Calculated properties

Ba2PdThO6 (R-3) / G₀W₀@r2SCAN / offset of the lowest direct bandgap above the fundamental bandgap in one-shot GW before excitonic corrections: 0.03 eV